Q: What does HSE06+D3(BJ) give for the P_N defect in AgH4WNS4 (space group I-4) (sublattice concentration 1/4) (remark: doubtful: it includes the strain energy of another functional's geometry)?
A: The substitution energy is 2.3 eV.

Task: estimate the TPSS result for the (001) facet of PtS2 (space group Fd-3m) (thickness t = 5.0 Å).
Answer: work function 5.6 eV

Q: What does r2SCAN+SOC give for the Al_In defect in Ca2Zn2In (space group P4/mbm) (sublattice concentration 1/6)?
A: The density of states within about 0.4 eV of the Fermi level is 0.550 states/eV per atom.

Task: estimate the LDA result for Ru substituting for Fe in FeIr7 (space group I4/mmm) (1 in 4).
Answer: density of states within about 0.4 eV of the Fermi level 0.954 states/eV per atom, spin polarisation near the Fermi level 0.97 % and largest spin moment on one atom 2.646 μB